First-principles data

Experimentally, RbBH4 (fcc, Fm-3m) has a density of 1.919 g/cm³. Within r²SCAN, RbBH4 [P42/nmc] is found to have a mass density of 2.01 g/cm³, a formation energy ΔEcp relative to the most competing phases of -123 meV per atom and a cohesive energy Ec of 3.17 eV atom⁻¹.